Crystal, Space group, Case, Method, Remark, Result
alpha-quartz SiO2, P3221, "Hf on Si's site next to interstitial Li, charge 0, spin 1/2, about C2 symmetry, nucleus: O with 1 Si at 1.59 Å, 1 Li at 1.82 Å and 1 Hf at 2.04 Å, 2.04 Å from the atom with the most spin, mean of 2 alike", r²SCAN on HSE06 geometries, this charge is never the stable one; in a test radical the isotropic part was over 25% off the all-electron value, ¹⁷O isotropic hyperfine coupling constant -31.0 MHz; anisotropic part b of the ¹⁷O hyperfine interaction (A∥ = a_iso + 2b) -4.47 MHz
beta-Ga2O3, C2/m, "Al on Ga's site next to Mg on Ga's site, charge 0, spin 1/2, on the Ga site with 6 O at a mean 2.00 Å and the Ga site with 6 O at a mean 2.00 Å, about C1 symmetry, nucleus: O with 2 Ga at 1.81 to 1.82 Å and 1 Mg at 1.97 Å, 2.88 Å from the atom with the most spin", PBEsol on HSE06 geometries, -, ¹⁷O isotropic hyperfine coupling constant -5.50 MHz; anisotropic part b of the ¹⁷O hyperfine interaction (A∥ = a_iso + 2b) -13.0 MHz; eQV_zz/h at the ¹⁷O nucleus 4.28 MHz; atomic spin population (Voronoi partitioning) 0.084 electrons
m-zirconium dioxide, -, "Ru atom occupying a Zr lattice site (Ru_Zr), charge -3, spin 1/2, about C1 symmetry, nucleus: O with 1 Ru at 1.98 Å and 2 Zr at 1.98 to 2.08 Å, 1.98 Å from the atom with the most spin", r²SCAN on HSE06 geometries, this charge is never the stable one; in a test radical the isotropic part was over 25% off the all-electron value, ¹⁷O isotropic hyperfine coupling constant -6.34 MHz; anisotropic part b of the ¹⁷O hyperfine interaction (A∥ = a_iso + 2b) -10.2 MHz
monoclinic HfO2, P21/c, "Ti on Hf's site next to interstitial Li, charge -1, spin 1, about C1 symmetry, nucleus: O with 2 Hf at 2.00 to 2.02 Å and 1 Ti at 2.09 Å, 2.09 Å from the atom with the most spin", r²SCAN on HSE06 geometries, in a test radical the isotropic part was over 25% off the all-electron value, ¹⁷O isotropic hyperfine coupling constant 0.38 MHz; anisotropic part b of the ¹⁷O hyperfine interaction (A∥ = a_iso + 2b) -0.73 MHz
cassiterite (stannic oxide), -, "Cr atom occupying a Sn lattice site (Cr_Sn), charge +1, spin 1/2, about D2h symmetry, nucleus: O with 1 Cr at 1.90 Å and 2 Sn at 2.12 to 2.14 Å, 1.9 Å from the atom with the most spin, mean of 4 alike", PBEsol on HSE06 geometries, the ground state is unsure, ¹⁷O isotropic hyperfine coupling constant 2.43 MHz; anisotropic part b of the ¹⁷O hyperfine interaction (A∥ = a_iso + 2b) 5.49 MHz; eQV_zz/h at the ¹⁷O nucleus 3.54 MHz; atomic spin population (Voronoi partitioning) -0.021 electrons
α-Al2O3, R-3c, "Ga on Al's site next to La on Al's site, charge -1, spin 1/2, about C1 symmetry, nucleus: O with 3 Al at 1.84 to 1.97 Å, 2.28 Å from the atom with the most spin", r²SCAN on HSE06 geometries, this charge is never the stable one; in a test radical the isotropic part was over 25% off the all-electron value, ¹⁷O isotropic hyperfine coupling constant -47.1 MHz; anisotropic part b of the ¹⁷O hyperfine interaction (A∥ = a_iso + 2b) -4.90 MHz
cubic yttria, Ia-3, "H–Ge defect pair (H_i–Ge_Y), charge +1, spin 1/2, on the Y site with 6 O at a mean 2.28 Å, about C1 symmetry, nucleus: O with 1 H at 0.98 Å and 3 Y at 2.25 to 2.38 Å, 3.07 Å from the atom with the most spin", DD-PBE0 on HSE06 geometries, this charge is never the stable one, ¹⁷O isotropic hyperfine coupling constant -34.6 MHz; anisotropic part b of the ¹⁷O hyperfine interaction (A∥ = a_iso + 2b) -11.0 MHz; eQV_zz/h at the ¹⁷O nucleus -7.35 MHz; atomic spin population (Voronoi partitioning) 0.059 electrons
alpha-quartz GeO2, P3121, "vacancy of Ge next to interstitial H, charge 0, spin 1/2, about C1 symmetry, nucleus: O with 2 Ge at 1.74 to 1.75 Å, 2.9 Å from the atom with the most spin", HSE06 hybrid DFT, -, ¹⁷O isotropic hyperfine coupling constant -8.05 MHz; anisotropic part b of the ¹⁷O hyperfine interaction (A∥ = a_iso + 2b) -2.53 MHz; eQV_zz/h at the ¹⁷O nucleus -7.55 MHz; EFG asymmetry (V_xx − V_yy)/V_zz 0.60; atomic spin population (Voronoi partitioning) 0.013 electrons; spin-up minus spin-down s occupation in the atom's PAW sphere 0.001 electrons
magnesia (MgO), Fm-3m, "Sc–B defect pair (Sc_Mg–B_Mg), charge -1, spin 1/2, about Cs symmetry, nucleus: O with 5 Mg at 1.98 to 2.06 Å, 3.23 Å from the atom with the most spin", DD-PBE0 on HSE06 geometries, -, ¹⁷O isotropic hyperfine coupling constant -12.8 MHz; anisotropic part b of the ¹⁷O hyperfine interaction (A∥ = a_iso + 2b) -2.06 MHz; eQV_zz/h at the ¹⁷O nucleus 1.57 MHz; atomic spin population (Voronoi partitioning) 0.019 electrons
HfSiO4, I41/amd, "Mn on Hf's site, charge -2, spin 5/2, about D2d symmetry, nucleus: O with 1 Si at 1.60 Å, 1 Hf at 2.15 Å and 1 Mn at 2.17 Å, 2.17 Å from the atom with the most spin, mean of 4 alike", PBEsol on HSE06 geometries, -, ¹⁷O isotropic hyperfine coupling constant -9.48 MHz; anisotropic part b of the ¹⁷O hyperfine interaction (A∥ = a_iso + 2b) -1.14 MHz; eQV_zz/h at the ¹⁷O nucleus -2.46 MHz; atomic spin population (Voronoi partitioning) 0.048 electrons
bixbyite indium(III) oxide, -, "Tc atom occupying an In lattice site (Tc_In), charge +1, spin 3/2, on the In site with 6 O at a mean 2.18 Å, about S6 symmetry, nucleus: O with 4 In at 2.12 to 2.24 Å, 4.01 Å from the atom with the most spin, mean of 6 alike", r²SCAN on HSE06 geometries, in a test radical the isotropic part was over 25% off the all-electron value, ¹⁷O isotropic hyperfine coupling constant -0.46 MHz; anisotropic part b of the ¹⁷O hyperfine interaction (A∥ = a_iso + 2b) -0.16 MHz
ordered Hf0.5Zr0.5O2, Pc, "Au atom occupying a Hf lattice site (Au_Hf), polar orthorhombic phase, Hf and Zr in alternate (001) planes, charge 0, spin 1/2, about C1 symmetry, nucleus: O with 1 Au at 2.04 Å, 2 Zr at 2.20 to 2.31 Å and 1 Hf at 2.29 Å, 2.85 Å from the atom with the most spin", PBEsol on HSE06 geometries, -, ¹⁷O isotropic hyperfine coupling constant -6.14 MHz; anisotropic part b of the ¹⁷O hyperfine interaction (A∥ = a_iso + 2b) -4.33 MHz; eQV_zz/h at the ¹⁷O nucleus -6.67 MHz; atomic spin population (Voronoi partitioning) 0.025 electrons
rutile titania, -, "Ir atom occupying a Ti lattice site (Ir_Ti), charge +2, spin 3/2, about D2h symmetry, nucleus: O with 1 Ir at 1.94 Å and 2 Ti at 2.01 to 2.02 Å, 1.94 Å from the atom with the most spin, mean of 2 alike", HSE06 hybrid DFT, -, ¹⁷O isotropic hyperfine coupling constant -1.30 MHz; anisotropic part b of the ¹⁷O hyperfine interaction (A∥ = a_iso + 2b) -3.34 MHz; eQV_zz/h at the ¹⁷O nucleus -5.82 MHz; EFG asymmetry (V_xx − V_yy)/V_zz 0.36; atomic spin population (Voronoi partitioning) 0.099 electrons; spin-up minus spin-down s occupation in the atom's PAW sphere 0.001 electrons
InGaZnO4, P2/m, "Li on Zn's site next to interstitial F, Ga and Zn ordered in rows, charge +1, spin 3/2, about C1 symmetry, nucleus: O with 1 Ga at 1.89 Å and 2 Zn at 2.00 to 2.02 Å, 5.77 Å from the atom with the most spin", DD-PBE0 on HSE06 geometries, -, ¹⁷O isotropic hyperfine coupling constant -19.7 MHz; anisotropic part b of the ¹⁷O hyperfine interaction (A∥ = a_iso + 2b) -26.2 MHz; eQV_zz/h at the ¹⁷O nucleus -6.73 MHz; atomic spin population (Voronoi partitioning) 0.476 electrons